{"formula": "TaYAs", "sg": "No. 139", "case": "biaxial ε_∥ = +0.75%, (001) plane", "xc": "HSE", "computed band gap [eV]": 0.0}
{"formula": "Sc3As2S", "sg": "P-3m1", "case": "+3.6% biaxial strain in the (0001) plane, other dimensions held", "xc": "rSCAN", "computed band gap [eV]": 0.0}
{"formula": "AlTi3N2 MAX phase", "xc": "LDA (VWN)", "computed band gap [eV]": 0.0}
{"formula": "two-layer pseudowollastonite (CaSiO3)", "case": "biaxial ε_∥ = -1%, (001) plane", "xc": "GW (G0W0@r²SCAN)", "computed band gap [eV]": 7.4}
{"formula": "L10 PdAu", "xc": "r²SCAN+rVV10", "computed band gap [eV]": 0.0}
{"formula": "CuAu-I ordered In0.5Ga0.5As", "case": "+2% uniaxial deformation along [001]", "xc": "PBEsol+SOC", "computed band gap [eV]": 0.0, "experimental value": "In0.5Ga0.5As (alloy): band gap 0.8 eV (polycrystal, 100 K, direct, n = 5e16 to 2.5e18 cm-3, photoconductivity)"}
{"formula": "CaVO3", "sg": "R-3c", "xc": "HSE", "remark": "doubtful: a missing or small moment may come from starting with too little spin, or none", "computed band gap [eV]": 0.0}
{"formula": "LiO2Cl", "sg": "C2/c", "xc": "GAM", "computed band gap [eV]": 2.5}